Si27C18O45H54 supercell representing low-k OSG (SiCOH) with 2 terminal methyls per 3 Si, one Ne atom, at one cell's bottleneck, in a ring of 13 Si and 13 O atoms, centred 1.42 Å from the nearest atom of the undisturbed glass, closest contact Ne to H 2.31 Å, at the transition state / r2SCAN+rVV10 (remark: the glass is a bond-switching model) / Bader charge of Ne -0.02 e / largest displacement of an atom of the glass 1.44 Å / strain energy of the glass 0.15 eV
low-density amorphous SiO2 network, one Ne atom, at one cell's lowest site, centred 3 Å from the nearest atom of the undisturbed glass, closest contact Ne to O 3.01 Å, at rest / r2SCAN+rVV10 (remark: the glass is a bond-switching model) / Bader charge of Ne -0.01 e / largest displacement of an atom of the glass 0.02 Å / strain energy of the glass 0.00 eV